Computed values

AM05 predicts that a manganese-for-iron substitution (Mn_Fe) in calcite-type iron(III) borate (1 out of 8) (remark: doubtful: it includes the strain energy of another functional's geometry) has an energy of substitution of -1.1 eV.
DFT (LDA) gives a silver-for-nickel substitution (Ag_Ni) in Zn10Ni2Sc (P-1) (1 out of 4) (remark: doubtful: it includes the strain energy of another functional's geometry) an energy of substitution of 0.9 eV.
MACE-MPA-0 (machine-learned potential) predicts that a beryllium-for-platinum substitution (Be_Pt) in L10 PtCo (1 out of 16) has an energy of substitution of 0.0 eV.
rVV10 gives In substituting for Cd (site 2 of 7) in MgCd7S4Se4 (P1) (1 in 14) (remark: doubtful: it includes the strain energy of another functional's geometry) an energy of substitution of 0.7 eV.
r2SCAN+rVV10 gives Fe substituting for S in InS (Pnnm) (1 in 16) (remark: doubtful: it relaxed to a cell whose proportions differ from the given one's by over 8%) an energy of substitution of 4.2 eV.
SOGGA predicts that a silicon-for-tellurium substitution (Si_Te) (3-fold site) in rhombohedral diarsenic tritelluride (1 out of 21) (remark: doubtful: it includes the strain energy of another functional's geometry) has an energy of substitution of 1.4 eV.
DFT-r2SCAN gives K substituting for Sr in SrPd6Sb4 (P-6m2) (1 in 6) (remark: doubtful: it includes the strain energy of another functional's geometry) an energy of substitution of 1.5 eV.
r2SCAN+D3(BJ) gives a germanium-for-arsenic substitution (Ge_As) in Sb4AsTe7 (P-3m1) (1 out of 4) an energy of substitution of -0.6 eV.
PET-OMAD-S (machine-learned potential) predicts that Pb substituting for Zr in Zr3O (P6322) (1 in 18) has an energy of substitution of 0.8 eV.
DFT-HSE06 predicts that a zinc-for-silver substitution (Zn_Ag) in Al6AgSr (P4/mmm) (1 out of 4) has an energy of substitution of 0.3 eV.
MS0 predicts that a germanium-for-copper substitution (Ge_Cu) in 2H-copper aluminum dioxide (1 out of 8) (remark: doubtful: it includes the strain energy of another functional's geometry) has an energy of substitution of 0.7 eV.
DFT-PBEsol gives an indium-for-mercury substitution (In_Hg) (site 3 of 3) in Hg3SSe2 (Cc) (1 out of 18) (remark: doubtful) an energy of substitution of -0.4 eV.
DFT-PBEsol predicts that a magnesium-for-bismuth substitution (Mg_Bi) in BiTi3 (Pm-3n) (1 out of 8) has an energy of substitution of 1.6 eV.
r2SCAN+SOC gives Sc substituting for Zr in rock-salt ZrC (Fm-3m) (1 in 16) an energy of substitution of 1.0 eV.
r2SCAN+rVV10 predicts that an iron-for-zinc substitution (Fe_Zn) (next to 1 Se and 3 Te) in Zn3MgSe2Te2 (P3m1) (1 out of 12) (remark: doubtful: the run may have ended in a false, metastable or unconverged electronic or spin state) has an energy of substitution of 1.5 eV.
DFT-r2SCAN gives a hafnium-for-titanium substitution (Hf_Ti) in γ-titanium monoaluminide (P4/mmm) (1 out of 16) an energy of substitution of 0.2 eV.
DFT-PBEsol gives a molybdenum-for-hafnium substitution (Mo_Hf) in HfYBa2O6 (Fm-3m) (1 out of 4) (remark: doubtful) an energy of substitution of -0.2 eV.
DFT-HSE06 gives a silicon-for-titanium substitution (Si_Ti) in AgTi2 (I4/mmm) (1 out of 18) an energy of substitution of -0.6 eV.
DFT-PBEsol predicts that a selenium-for-oxygen substitution (Se_O) (site 4 of 4) in ZnLa2O4 (P-1) (1 out of 16) has an energy of substitution of 2.3 eV.
vdW-DF2 gives Na substituting for Si in BaSi2 (P4332) (1 in 16) (remark: doubtful: it includes the strain energy of another functional's geometry) an energy of substitution of 0.4 eV.
r2SCAN+rVV10 predicts that a nickel-for-platinum substitution (Ni_Pt) in Zn4AuPtLa2 (Amm2) (1 out of 4) has an energy of substitution of 1.7 eV.
r2SCAN+SOC predicts that an iodine-for-selenium substitution (I_Se) (next to 3 Cd and 1 Zn) in ZnCd3Se2Te2 (Pm) (1 out of 8) (remark: doubtful: it includes the strain energy of another functional's geometry) has an energy of substitution of 1.4 eV.
DFT-PBEsol predicts that Nb substituting for Hf in HfTi5AlC3 (R3m) (1 in 4) has an energy of substitution of 0.1 eV.
DFT-PBEsol gives a zinc-for-tantalum substitution (Zn_Ta) in rock-salt tantalum(IV) carbide (Fm-3m) (1 out of 27) an energy of substitution of 3.8 eV.